crystal; symmetry; functional; result
CsNa2SrPd6B2; P6/mmm, No. 191; DFT-r2SCAN; incompressibility 61 GPa
Na2CN2 (disodium cyanamide); C2/m, No. 12; derived from HSE06, and from the study of self-trapping (r2SCAN, with the carrier's self-interaction removed); computed band-gap energy reduced by the depth of the small hole polaron level 3.17 eV